{"formula": "ordered GaTe₀.₅Se₀.₅", "case": "Cd_{Ga} (next to 1 Ga and 3 Te) in a sheet, dopant: Cd, 5.56%", "xc": "DFT (r2SCAN)", "height between the outermost atoms [Å]": 5.188, "mean distance from the doped site to its 4 nearest neighbours [Å]": 2.753, "change in area per atom [%]": -1.009}
{"formula": "MoS₂", "case": "Mo_{S} (q = 0) in a sheet, supercell of 36 atoms", "xc": "DFT (PBE)", "height between the outermost atoms [Å]": 3.539, "mean outward shift of the defect site's first shell of neighbours [Å]": 0.035, "largest shift of a host atom [Å]": 0.122}
{"formula": "ordered Sn₀.₇₅Si₀.₂₅S₂", "case": "V_{S} (q = 0) (site 3 of 3) in a sheet, supercell of 24 atoms", "xc": "DFT (PBEsol)", "height between the outermost atoms [Å]": 3.102, "mean outward shift of the defect site's first shell of neighbours [Å]": 0.048, "largest shift of a host atom [Å]": 0.408}
{"formula": "WS2", "case": "neutral S-on-W antisite in a sheet, 36-atom cell", "xc": "DFT-LDA", "height between the outermost atoms [Å]": 3.142, "mean outward shift of the defect site's first shell of neighbours [Å]": 0.043, "largest shift of a host atom [Å]": 0.093}
{"formula": "NiGa₂S₄", "case": "V_{S} (q = 0) (3-fold site) in a sheet, supercell of 28 atoms", "xc": "DFT (PBEsol)", "remark": "doubtful", "height between the outermost atoms [Å]": 8.722, "mean outward shift of the defect site's first shell of neighbours [Å]": -0.286, "largest shift of a host atom [Å]": 0.296}
{"formula": "Cd2SbPS6", "case": "neutral Sb-on-Cd antisite in a sheet, 30-atom cell", "xc": "DFT (PBEsol)", "height between the outermost atoms [Å]": 3.509, "mean outward shift of the defect site's first shell of neighbours [Å]": 0.038, "largest shift of a host atom [Å]": 0.106}
{"formula": "WMoS2Te2", "case": "V substituting for Mo in a sheet, under +2.4% of biaxial strain in its plane, 16.7% V", "xc": "DFT (PBEsol)", "height between the outermost atoms [Å]": 3.627, "mean distance from the doped site to its 6 nearest neighbours [Å]": 2.492, "change in area per atom [%]": 0.000}
{"formula": "NbSe₂", "case": "V_{Se} (q = 0) in a sheet, supercell of 36 atoms", "xc": "DFT-LDA", "height between the outermost atoms [Å]": 3.400, "mean outward shift of the defect site's first shell of neighbours [Å]": 0.257, "largest shift of a host atom [Å]": 0.565}